First-principles data

Crystal & Symmetry & System & Method & Result \\
\hline
Ca2Pt4ZnSn3 & P-4m2 & neutral Zn self-interstitial (Zn(i)), 30-atom cell & r2SCAN+SOC & density of states within about 0.4 eV of the Fermi level 0.431 states/eV per atom \\
La2Pt3AgSn4 & P-4m2 & - & r2SCAN meta-GGA & lattice constant a 4.622 Å; lattice constant c 10.79 Å \\
(10-10) YSeF surface & P63/mmc & 3.5 Å film & vdW-DF-cx & calculated smallest direct gap 2.089 eV \\
TaMo3ReS10 & Cm & - & HSE06+D3(BJ) & calculated smallest direct gap 0.972 eV; hole mass (harmonic mean over directions) 1.194 m_e \\
CaLa2O4 & Fd-3m & neutral La monovacancy (V(La)), 28-atom cell & r2SCAN meta-GGA & calculated widest gap near the Fermi level 3.287 eV; calculated gap between filled and empty levels 0.000 eV \\
WMo2Se4Te2 & - & S atom occupying a Se lattice site (S(Se)) (site 2 of 4) in a sheet, 1 in 12 & MS0 & calculated widest gap near the Fermi level 1.349 eV; calculated gap between filled and empty levels 1.349 eV \\
(110) Hf2NiC surface & Cmcm & 9.8 Å film & HSE06 hybrid DFT & work function 3.26 eV \\
Eu3Pt2 & R-3 & Sr atom occupying a Eu lattice site (Sr(Eu)) (10-fold site), 1 in 18 & GGA-PBEsol & lattice constant a 8.845 Å; lattice constant c 17.05 Å; mean distance from the doped site to its 10 nearest neighbours 3.248 Å; change in volume per atom 0.664 % \\